{"formula": "Ruddlesden-Popper Sr4Ti3O10 with 2 Pb for Sr in 2 formula units", "case": "lowest arrangement found, stress-free, space group P-1", "xc": "r2SCAN+rVV10", "remark": "not checked against measurements", "mean bond length of Pb [Å]": 2.549, "shortest bond of Pb [Å]": 2.368, "effective coordination number of Pb": 6.1, "largest displacement of Pb from its ideal site [Å]": 0.15, "mean bond length of Sr [Å]": 2.716, "shortest bond of Sr [Å]": 2.531}